{"compound": "Al(CH3)F* dissociation to Al(CH3)* + F* at the (110) surface of molybdenum", "method": "rev-vdW-DF2", "remark": "this method missed its lab check", "Ea from the adsorbed reactant [eV]": 0.43}